Computed values

Calculations on AlZnCu6 in P-6m2, No. 187 with DFT (r2SCAN) (remark: metallic, and in good metals electrons carry most of the heat) yield an electronic thermal conductivity by Wiedemann Franz at 300 K of 180 W/(m K), a bulk over shear modulus of 2.76, a longitudinal sound speed of 5.22 km/s, a transverse sound speed of 2.58 km/s, a mean sound speed of 2.90 km/s, a Debye temperature of 377 K and a minimum lattice thermal conductivity of 1.1 W/(m K). Calculations on CaLaNi4Ge2 in P-6m2 with DFT (r2SCAN) yield a states at the Fermi level per eV per atom of its element (Ca 3d) of 0.24, a states at the Fermi level per eV per atom of its element (La 5d) of 0.70, a states at the Fermi level per eV per atom of its element (La 4f) of 0.060, a states at the Fermi level per eV per atom of its element (Ni 3d) of 0.55, a states at the Fermi level per eV per atom of its element (Ge 4s) of 0.023 and a states at the Fermi level per eV per atom of its element (Ge 4p) of 0.41. With DFT (r2SCAN), we obtain for Zn2Ag3Sr3 in Cmcm, No. 63 an energy of formation of -0.27 eV per atom. Calculations on Pt3CaO6 in Cmmm, No. 65 with DFT (r2SCAN) yield a bulk over shear modulus of 2.85, a longitudinal sound speed of 5.49 km/s, a transverse sound speed of 2.69 km/s, a mean sound speed of 3.02 km/s, a Debye temperature of 394 K and a minimum lattice thermal conductivity of 1.2 W/(m K). With DFT (r2SCAN), we obtain for In7Te in Fm-3m, No. 225 a states at the Fermi level per eV per atom of its element (In 5s) of 0.11, a states at the Fermi level per eV per atom of its element (In 5p) of 0.27, a states at the Fermi level per eV per atom of its element (Te 5s) of 0.043 and a states at the Fermi level per eV per atom of its element (Te 5p) of 0.26. Calculations on Eu(OH)Br·2H2O in P4/nmm, No. 129 with hybrid DFT (HSE06) yield a theoretical least direct gap of 3.39 eV. With hybrid DFT (HSE06), we obtain for Co9Cu3O16 in R3m, No. 160 a sizes of the largest moments within atomic spheres (Co) of 2.52 μB, a sizes of the largest moments within atomic spheres (Cu) of 1.05 μB and a sizes of the largest moments within atomic spheres (O) of 0.19 μB. Calculations on Ru3Ti2As2 in R3m, No. 160 with DFT (r2SCAN) yield a volume of 15.0 Å³ per atom. With DFT (r2SCAN), we obtain for MnInTiSe3 in P21/m a shear modulus of 17.8 GPa, a Young's modulus of 44.6 GPa, a Poisson ratio of 0.25, a density of 5.37 g/cm³, a hydrostatic bulk modulus of 27.2 GPa and a universal anisotropy index of 1.7. Calculations on AgIn(HPO4)2 in P21/c with DFT (r2SCAN) yield a mean Bader basin volume (Ag) of 20.9 Å³, a mean Bader basin volume (In) of 11.4 Å³, a mean Bader basin volume (H) of 1.4 Å³, a mean Bader basin volume (P) of 2.8 Å³ and a mean Bader basin volume (O) of 15.0 Å³. Calculations on Mn2Cu2O7 in C2/c, No. 15 with r²SCAN+U yield a distance to the next valence band of its spin of 0.00 eV. Calculations on AcTlI in R-3m, No. 166 with r²SCAN with spin–orbit coupling yield a valence spin splitting of 0.00 meV, a valence spin splitting coefficient α of 0.00 eV Å, a conduction spin splitting of 0.00 meV and a conduction spin splitting coefficient α of 0.00 eV Å.